Calculated properties

formula, symmetry, theory, band gap's slope at 300 K (by vibrations at a fixed lattice) [meV/K], band gap's zero point shift (by vibrations at a fixed lattice) [meV], band gap's shift at 300 K (by vibrations at a fixed lattice) [meV]
KMgBr2Cl, P21/m, r²SCAN, -1.53, -400, -730